First-principles data

At the revPBE+D3(BJ) level, rhombohedral SrCa2Ga3Ge3H3 (#146) shows an electron band mass of 0.26 m_e.
According to r²SCAN, Si3Ge2Sn (P3m1) has a calculated electronic band gap of 0.26 eV.
According to LDA, a sheet of AgSb2AlSe5 (P3m1) (1 layer) has an electronic DOS in a window of about ±0.2 eV centered on the Fermi energy of 0.229 states/eV per atom.
According to PET-MAD-S 1.6 (machine-learned potential), a neutral Se-on-Pt antisite in PtSeTe (P3m1) (27-atom cell, from the pure elements) (remark: doubtful: it includes the strain energy of another functional's geometry) has an E_form of 1.68 eV.
At the LDA level, HfZrO4 (P21/c) shows a mh* (harmonic average over directions) of 2.048 m_e.
According to PBEsol, the (100) surface of monoclinic GaNbO4 (gallium orthoniobate) (#12) (17.9 Å thin film) has an average distance from each atom to its closest neighbor of 1.890 angstrom, a film thickness t from the outermost nuclear positions of 16.47 angstrom and a shortest nearest-neighbor distance of 1.779 angstrom.
According to PBEsol, the (100) surface of tetragonal CaPd2As2 (#139) (8.6 Å thin film) has an electronic DOS in a window of about ±0.2 eV centered on the Fermi energy of 0.376 states/eV per atom.
According to HSE06, the (001) surface of B20 RuGe (P213) (9.7 Å film) has an E_vac − EF of 4.74 eV.